Simulation summary

RPBE gives an O vacancy near the interface of orthorhombic HfO2(100) on amorphous SiO2 (1.9 Å into the amorphous SiO2 from interface 1, total charge 0, reaction: Si-Si + H2 → Si-H + H-Si) (remark: one path at one site in one model; may include a change elsewhere in the stack; the products have a lower arrangement; not checked against measurements) a FS energy referenced to the separated reactants, neutral site and gas-phase H2 of 1.23 eV.